F₂Mg [P4₂/mnm, no. 136], rutile-type structure, uniaxial tension along [100], other stresses relaxed by r2SCAN → true tensile stress σ at ε = 1% 0.81 GPa, true tensile stress σ at ε = 2.5% 2.04 GPa, true tensile stress σ at ε = 5% 4.22 GPa, true tensile stress σ at ε = 7.5% 6.44 GPa, true tensile stress σ at ε = 10% 8.64 GPa, true tensile stress σ at ε = 12.5% 10.7 GPa
Ru [Fm3̄m, no. 225], uniaxial tension along [111] superimposed on a constant hydrostatic tensile stress of 2 GPa, other stress components relaxed, stress and strain relative to the hydrostatic state by PBEsol (remark: past the first instability in r2SCAN) → true tensile stress σ at ε = 20% 52.8 GPa, true tensile stress σ at ε = 22.5% 51.9 GPa, true tensile stress σ at ε = 25% 50.3 GPa
SiC [F-43m], under a constant hydrostatic pressure of 4 GPa, in tension along [100], other stresses relaxed, stress and strain counted from the hydrostatic state by r2SCAN → true tensile stress σ at ε = 15% 58.7 GPa, true tensile stress σ at ε = 17.5% 67.9 GPa, true tensile stress σ at ε = 20% 76.5 GPa, true tensile stress σ at ε = 22.5% 84.2 GPa, true tensile stress σ at ε = 25% 91.0 GPa, true tensile stress σ at ε = 27.5% 96.8 GPa
NbAl3 [I4/mmm], D022 structure, under a constant hydrostatic pressure of 4 GPa, in tension along [001], other stresses relaxed, stress and strain counted from the hydrostatic state by RPBE → true tensile stress σ at ε = 1% 2.65 GPa, true tensile stress σ at ε = 2.5% 6.46 GPa, true tensile stress σ at ε = 5% 12.3 GPa, true tensile stress σ at ε = 7.5% 17.4 GPa, true tensile stress σ at ε = 10% 21.7 GPa, true tensile stress σ at ε = 12.5% 25.2 GPa